Computed values

zircon-type ScPO4(100) with a Rh(111) overlayer; r2SCAN+rVV10 (remark: this method failed a lab check: a work of adhesion's change between two substrates); work of separation 0.830 J/m²; work of adhesion (at most twice the metal's surface energy) 0.832 J/m²; contact angle 134 degrees
monolayer ZrNBr stacked on monolayer MoSi2N4; r2SCAN+rVV10 with HSE06 band edges (remark: this method failed a lab check: barrier for holes); hole barrier from the lower sheet into the upper 1.05 eV
P4/nmm PbBrF(001) on P63/mmc MoSe2(0001); r2SCAN+rVV10 with HSE06 band edges; valence offset (film less substrate) -2.23 eV; conduction offset (film less substrate) -0.374 eV
tetragonal Zr2Ge2SbTe [P4mm, #99]; r2SCAN+rVV10; bulk modulus 101 GPa